DFT results

Compound & Symmetry & System & Theory & Result \\
\hline
Zn2NBr & - & two-dimensional crystal, +1% in-plane biaxial strain & DFT-PBE & lowest optical phonon at the zone centre (negative if imaginary) 69.60 cm⁻¹ \\
rhombohedral GaAlO3 & R32 & pressurized to 7.5 GPa & DFT-PBE & lowest optical phonon at the zone centre (negative if imaginary) 191.5 cm⁻¹ \\
Hf5WN6 & P4/mmm & - & MACE-MPA-0 (machine-learned potential) & lowest optical phonon at the zone centre (negative if imaginary) 32.60 cm⁻¹ \\
trigonal MgZnO2 & P3m1 & - & DFT-PBE & lowest optical phonon at the zone centre (negative if imaginary) 79.89 cm⁻¹; mean electronic relative permittivity 3.786; long-wavelength refractive index (mean over directions) 1.946 \\